According to DFT-r2SCAN, V$_2$AuC (No. 166) has a shear modulus of 102 GPa, a Young's modulus of 262 GPa, a Poisson ratio of 0.28, a density of 10.4 g/cm³, a hydrostatic bulk modulus of 202 GPa and a universal anisotropy index of 0.33.
According to DFT-r2SCAN, GdRh$_2$ (No. 227) has a shear modulus of 62.0 GPa, a Young's modulus of 165 GPa, a Poisson ratio of 0.33, a density of 11.3 g/cm³, a hydrostatic bulk modulus of 163 GPa and a universal anisotropy index of 0.36.
According to r2SCAN+rVV10, C$_9$H$_7$BrO$_2$ (No. 1) has a shear modulus of 5.4 GPa, a Young's modulus of 14.4 GPa, a Poisson ratio of 0.33, a density of 2.00 g/cm³, a hydrostatic bulk modulus of 13.7 GPa and a universal anisotropy index of 9.2.
According to DFT-r2SCAN, Cu$_2$FeSnS$_4$ (No. 111) has a shear modulus of 30.3 GPa, a Young's modulus of 80.2 GPa, a Poisson ratio of 0.33, a density of 4.54 g/cm³, a hydrostatic bulk modulus of 76.8 GPa and a universal anisotropy index of 0.86. Measurements on Cu2FeSnS4 (stannite, I-42m) find a density of 4.4 g/cm³ (average for mineral).
At the r2SCAN+rVV10 level, CsInBr$_3$ (No. 2) shows a shear modulus of 4.2 GPa, a Young's modulus of 11.1 GPa, a Poisson ratio of 0.32, a density of 3.94 g/cm³, a hydrostatic bulk modulus of 8.9 GPa and a universal anisotropy index of 2.1.
According to r2SCAN+rVV10, C$_{18}$H$_{18}$N$_8$Pd (No. 2) has a shear modulus of 5.7 GPa, a Young's modulus of 15.2 GPa, a Poisson ratio of 0.32, a density of 1.84 g/cm³, a hydrostatic bulk modulus of 13.1 GPa and a universal anisotropy index of 11.
At the DFT-r2SCAN level, La6FeSn2 (Fm-3m) shows a shear modulus of 21.8 GPa, a Young's modulus of 55.4 GPa, a Poisson ratio of 0.27, a density of 6.73 g/cm³, a hydrostatic bulk modulus of 40.4 GPa and a universal anisotropy index of 1.7.
At the r2SCAN+U level, BaW$_2$O$_6$ (No. 12) shows a shear modulus of 32.3 GPa, a Young's modulus of 86.6 GPa, a Poisson ratio of 0.34, a density of 7.08 g/cm³, a hydrostatic bulk modulus of 82.7 GPa and a universal anisotropy index of 1.9.
According to DFT-r2SCAN, CaCu6As2 (P4/mmm) has a shear modulus of 23.4 GPa, a Young's modulus of 64.3 GPa, a Poisson ratio of 0.37, a density of 6.94 g/cm³, a hydrostatic bulk modulus of 81.3 GPa and a universal anisotropy index of 2.8.
According to DFT-r2SCAN, ordered SrAu$_2$Ga$_{0.5}$Al$_{1.5}$ (No. 115) has a shear modulus of 27.9 GPa, a Young's modulus of 75.0 GPa, a Poisson ratio of 0.35, a density of 8.70 g/cm³, a hydrostatic bulk modulus of 80.8 GPa and a universal anisotropy index of 0.59.
At the DFT-r2SCAN level, AcCuOS (No. 129) shows a shear modulus of 39.8 GPa, a Young's modulus of 103 GPa, a Poisson ratio of 0.30, a density of 7.74 g/cm³, a hydrostatic bulk modulus of 83.7 GPa and a universal anisotropy index of 0.24.
At the r2SCAN+rVV10 level, 3R-NbSe$_2$ shows a shear modulus of 25.8 GPa, a Young's modulus of 64.9 GPa, a Poisson ratio of 0.26, a density of 6.17 g/cm³, a hydrostatic bulk modulus of 35.3 GPa and a universal anisotropy index of 3.8. In experiments on NbSe2 (P63/mmc), the density is 6.3 g/cm³ and the bulk modulus is 41 GPa.
According to r2SCAN+U, BaNi(PO4)2 (C2/m) has a shear modulus of 51.5 GPa, a Young's modulus of 127 GPa, a Poisson ratio of 0.23, a density of 4.22 g/cm³, a hydrostatic bulk modulus of 70.2 GPa and a universal anisotropy index of 0.68.
At the DFT-r2SCAN level, V$_6$NiSb (No. 200) shows a shear modulus of 89.9 GPa, a Young's modulus of 233 GPa, a Poisson ratio of 0.29, a density of 7.32 g/cm³, a hydrostatic bulk modulus of 189 GPa and a universal anisotropy index of 0.15.
At the DFT-r2SCAN level, SrCa$_2$Ga (No. 63) shows a shear modulus of 12.4 GPa, a Young's modulus of 31.4 GPa, a Poisson ratio of 0.27, a density of 2.78 g/cm³, a hydrostatic bulk modulus of 22.2 GPa and a universal anisotropy index of 3.2.
According to DFT-r2SCAN, TaW$_2$MoB$_4$ (No. 25) has a shear modulus of 210 GPa, a Young's modulus of 521 GPa, a Poisson ratio of 0.24, a density of 13.5 g/cm³, a hydrostatic bulk modulus of 335 GPa and a universal anisotropy index of 0.16.